First-principles data

When β-protactinium hydride is calculated with r2SCAN, the reflectance (450 nm) is 26 %, the reflectance (550 nm) is 31 %, the reflectance (633 nm) is 34 % and the reflectance (650 nm) is 35 %.
When Cu2Si (C2/m) is calculated with r2SCAN, the reflectance (450 nm) is 61 %, the reflectance (550 nm) is 64 %, the reflectance (633 nm) is 63 % and the reflectance (650 nm) is 63 %.
When W2MoNiB3 (Cmcm, no. 63) is calculated with r2SCAN, the reflectance (450 nm) is 53 %, the reflectance (550 nm) is 55 %, the reflectance (633 nm) is 58 % and the reflectance (650 nm) is 58 %.
When Mg6RhPd5 (Cmmm, no. 65) is calculated with r2SCAN, the reflectance (450 nm) is 56 %, the reflectance (550 nm) is 62 %, the reflectance (633 nm) is 65 % and the reflectance (650 nm) is 65 %.
We ran r2SCAN on Sc2PtCu2 (Immm) and found that its reflectance (450 nm) is 41 %, its reflectance (550 nm) is 49 %, its reflectance (633 nm) is 56 % and its reflectance (650 nm) is 57 %.
We ran r2SCAN on CaAu2Ge2 (I4/mmm) and found that its reflectance (450 nm) is 43 %, its reflectance (550 nm) is 54 %, its reflectance (633 nm) is 63 % and its reflectance (650 nm) is 63 %.
When RhAu4 (I4/m, no. 87) is calculated with r2SCAN, the reflectance (450 nm) is 60 %, the reflectance (550 nm) is 64 %, the reflectance (633 nm) is 65 % and the reflectance (650 nm) is 65 %.
We ran r2SCAN on LaAu5Ge2 (Immm, no. 71) and found that its reflectance (450 nm) is 51 %, its reflectance (550 nm) is 51 %, its reflectance (633 nm) is 56 % and its reflectance (650 nm) is 56 %.
We ran r2SCAN+rVV10 on Sr2MgAg3Bi4 (P-4m2, no. 115) and found that its reflectance (450 nm) is 50 %, its reflectance (550 nm) is 45 %, its reflectance (633 nm) is 44 % and its reflectance (650 nm) is 43 %.
When NbCoAuZn (P4mm) is calculated with r2SCAN, the reflectance (450 nm) is 47 %, the reflectance (550 nm) is 56 %, the reflectance (633 nm) is 57 % and the reflectance (650 nm) is 59 %.
We ran r2SCAN+U on Li2Fe3PtO8 (R-3m, no. 166) and found that its reflectance (450 nm) is 18 %, its reflectance (550 nm) is 18 %, its reflectance (633 nm) is 18 % and its reflectance (650 nm) is 17 %.
We ran r2SCAN on Pd5ZnSe (P4/mmm) and found that its reflectance (450 nm) is 59 %, its reflectance (550 nm) is 62 %, its reflectance (633 nm) is 65 % and its reflectance (650 nm) is 66 %.
We ran r2SCAN on SrMg4Rh2 (P42/mnm) and found that its reflectance (450 nm) is 57 %, its reflectance (550 nm) is 62 %, its reflectance (633 nm) is 64 % and its reflectance (650 nm) is 64 %.
When Sr5Cu3 (I4/mcm, no. 140) is calculated with r2SCAN, the reflectance (450 nm) is 53 %, the reflectance (550 nm) is 62 %, the reflectance (633 nm) is 67 % and the reflectance (650 nm) is 68 %.
When Ca3Ni8In4 (P63mc) is calculated with r2SCAN, the reflectance (450 nm) is 55 %, the reflectance (550 nm) is 60 %, the reflectance (633 nm) is 62 % and the reflectance (650 nm) is 63 %.
When Ru4Al3P (Pmmm, no. 47) is calculated with r2SCAN, the reflectance (450 nm) is 45 %, the reflectance (550 nm) is 37 %, the reflectance (633 nm) is 31 % and the reflectance (650 nm) is 30 %.
When HfNb4Mn5 (P4/mmm, no. 123) is calculated with r2SCAN, the reflectance (450 nm) is 62 %, the reflectance (550 nm) is 63 %, the reflectance (633 nm) is 61 % and the reflectance (650 nm) is 61 %.
When MgIrPdGa (Pmmm) is calculated with r2SCAN, the reflectance (450 nm) is 49 %, the reflectance (550 nm) is 52 %, the reflectance (633 nm) is 57 % and the reflectance (650 nm) is 58 %.
When TaS3 (P21/m) is calculated with r2SCAN+rVV10, the reflectance (450 nm) is 31 %, the reflectance (550 nm) is 41 %, the reflectance (633 nm) is 43 % and the reflectance (650 nm) is 44 %.
We ran r2SCAN on VCoAl5 (P4/mmm, no. 123) and found that its reflectance (450 nm) is 45 %, its reflectance (550 nm) is 48 %, its reflectance (633 nm) is 53 % and its reflectance (650 nm) is 53 %.
When Mg2Ni3Al (P6_3/mmc, no. 194) is calculated with r2SCAN, the reflectance (450 nm) is 44 %, the reflectance (550 nm) is 57 %, the reflectance (633 nm) is 65 % and the reflectance (650 nm) is 66 %.
When Ti4MnAl3 (P4/mmm, no. 123) is calculated with r2SCAN, the reflectance (450 nm) is 53 %, the reflectance (550 nm) is 53 %, the reflectance (633 nm) is 52 % and the reflectance (650 nm) is 53 %.
When HfZrMoNi (F-43m, no. 216) is calculated with r2SCAN, the reflectance (450 nm) is 50 %, the reflectance (550 nm) is 53 %, the reflectance (633 nm) is 58 % and the reflectance (650 nm) is 60 %.
We ran r2SCAN on HfRhZnAl (F-43m, no. 216) and found that its reflectance (450 nm) is 45 %, its reflectance (550 nm) is 41 %, its reflectance (633 nm) is 49 % and its reflectance (650 nm) is 53 %.